DFT results

At the PBEsol+SOC level, Rh substituting for Sn in rock-salt SnTe (Fm-3m) (1 in 16) shows a maximum atom-resolved spin moment of 0.364 μ_B and a largest single-atom μ$_{orb}$ (magnitude) of 0.045 μ_B.